DFT results

Within HISS, oxygen interstitial near the heterointerface of an amorphous SiO2 film on amorphous InGaZnO4 (5.1 Å into amorphous InGaZnO4 from interface 1, bonded to 1 O at charge +2 and to 1 Ga + 1 In + 1 Zn at charge 0) (remark: one site in one model; includes a wider rearrangement of the stack; the defect moves or rebonds away from this site; not converged with the cell's size; its depth differs with its charge; the same calculation in HSE06 missed its lab check) is found to have a (+2/0) charge transition level above the VBM of amorphous InGaZnO4 of 2.08 eV. O vacancy with added N near the amorphous Al2O3/amorphous InGaZnO4 interface (distance from interface 1 into the amorphous InGaZnO4: 1.5 Å) was studied in HISS (remark: one site in one model; the passivant doesn't stay bonded at the defect; the defect moves or rebonds away from this site; a nearby site is lower; a lower state of another sort isn't counted; includes a wider rearrangement of the stack; its depth differs with its charge; the same calculation in HSE06 missed its lab check), where its (+5/+4) charge transition level above the VBM of amorphous InGaZnO4 equals 2.06 eV.